Computed values

vdW-DF-C09 gives Sr2Hg2PAs in P-6m2 an electronic density of states near the Fermi level (within about 0.2 eV) of 0.406 states/eV per atom.

PBEsol predicts that C11b Cr₂Al ((110) biaxial strain, ε∥ = +1.6%, ε⊥ = 0) has an electronic density of states near the Fermi level (within about 0.2 eV) of 0.871 states/eV per atom, a Fermi velocity averaged over the Fermi surface of 2.682 10⁵ m/s, an elastic strain energy of 8.802 meV atom⁻¹ and a mean in-plane stress σ∥ (positive = tensile) of 6.927 GPa.

EAM (force field) predicts that Au₃Ag₂ in C2/m, no. 12 (2 GPa) (remark: without LO-TO splitting) has a highest optical phonon frequency at Γ of 158 1/cm.

PBEsol predicts that BeMg₂ZnSeTe₃ in Amm2, no. 38 has a volume per atom of 27 Å3/atom.

PBEsol gives RbLi₂CuSe₂ in I4mm, no. 107 a formation energy of -0.9 eV per atom.

r2SCAN predicts that TaRh2B4 in Immm (+0.75% uniaxial strain along [001]) has an electronic density of states near the Fermi level (within about 0.2 eV) of 0.209 states/eV per atom, an elastic strain energy of 0.738 meV atom⁻¹ and a stress along the uniaxial loading direction (positive for tension) of 3.345 GPa.

MS0 predicts that Pt₃Ni₂Au in P4/mmm, no. 123 has an electronic density of states near the Fermi level (within about 0.2 eV) of 0.656 states/eV per atom, a spin polarization around the Fermi energy of -41.98 % and a largest local magnetic moment (spin contribution) of 1.105 μ_B.

r2SCAN+SOC gives Rh₃Ag₂Sb in P3̄m1, no. 164 (ε_biax = -1.2% in the (0001) plane) a volume per atom of 16 Å3/atom.

r2SCAN gives ordered Mg₀.₅Cd₀.₅HOF in Pm, no. 6 (remark: doubtful) a harmonic mean of the directional hole effective masses of 1.934 mₑ.

PET-OMat-S (machine-learned potential) predicts that Si2CGe in P3m1 (+2.4% biaxial strain in the (0001) plane, other dimensions held) has an elastic strain energy of 10.60 meV atom⁻¹ and a mean in-plane stress σ∥ (positive = tensile) of 4.391 GPa.

PBEsol predicts that LaRu₂As₂ in I4/mmm, no. 139 has a room-temperature resistivity of 60 μΩ cm.

G0W0+BSE predicts that K₂BaW₂O₈ in R3̄m, no. 166 has an EB of the lowest-lying direct exciton of 2.068 eV, a photon energy of the first optically allowed exciton resonance of 5.015 eV and a real part of the complex refractive index at 589 nm with excitonic effects of 1.771.